SrB4O7(100) (Pmn2_1), SrO-terminated, with B beneath, from the bulk band edges
functional: DFT (r2SCAN)
electron affinity: -2.98 eV